Calculated properties

tetragonal AlInNa2S4 (I-4); r²SCAN+rVV10 shifted to the HSE06 gap; refractive index at 589 nm (across c): 2.15; refractive index at 589 nm (along c): 2.10
tetragonal Al4Ag8La (I4/mmm); DFT-r2SCAN; permittivity at 633 nm (ε1): -9.9; permittivity at 633 nm (ε2): 17
monoclinic NpPbTl2I8 (P2/m); r²SCAN+U; sizes of spin moments (with spin-orbit coupling, Np): 3.04 μB
NaPbClF2 (Cmcm); DFT-r2SCAN; electrons per atom (filled shells, F 2p): 5.7; band centre from the valence band top (filled shells, F 2p): -2.99 eV
monoclinic Sc2La3S7 (C2/m); DFT-r2SCAN; plasma frequency: 1.86 eV; rms Fermi velocity: 4.79 ×10⁵ m/s; resistivity times mean free path: 68.8 ×10⁻¹⁶ Ω m²; lowest plasma frequency: 0.71 eV; highest plasma frequency: 2.82 eV; resistivity times mean free path along best axis: 31.2 ×10⁻¹⁶ Ω m²
HgMnF2 (R-3m); r²SCAN+U+rVV10; volume: 19.2 Å³ per atom
rhombohedral ReTlCl6 (R-3); r²SCAN+rVV10; calculated band gap: 0.00 eV
InSbO4 (I41md); DFT-r2SCAN; nearest neighbours (Sb–O): 1.94 Å; nearest neighbours (In–O): 2.08 Å